formula, symmetry, system, method, formation energy [eV per atom]
MgBe(SO4)2, P-4, -, r²SCAN, -2.0
KYbO2, I-42d, -, r²SCAN, -2.6
Sc2SeS2, Immm, -, r²SCAN, -2.1
MgNbB3H, Cmcm, no spin, r²SCAN, -0.4
Y2ZnSe4 spinel, -, -, HSE06+D3, -1.8
TiTa2MoP4, Pmm2, -, r2SCAN+rVV10, -1.0
La2ScBC3, P4/mmm, -, r²SCAN, -0.3
DyNiB4, Cmmm, -, PBE, -0.5
Na2CuAs, Cmcm, -, PBEsol, -0.3
Th2ZrO6, Immm, -, r²SCAN, -4.0
Ni2CoO4 spinel, Fd-3m, -, r2SCAN+U, -1.1
MgCoGe2, Pnma, -, r²SCAN, 0.0
BaHfF6, Pmma, -, r2SCAN+rVV10, -4.1
BiZrF7, Cmcm, -, r²SCAN, -3.3
K2HgTe2, I4/mmm, -, r2SCAN+rVV10, -0.8
copper disulphide (CuS2), Pnnm, -, r2SCAN+rVV10, -0.2